First-principles data

[rev-vdW-DF2] NO on Rh(111): minimum adsorbate–surface N–Rh distance = 2.02 angstrom, nitrogen–oxygen bond length in the adsorbate = 1.21 angstrom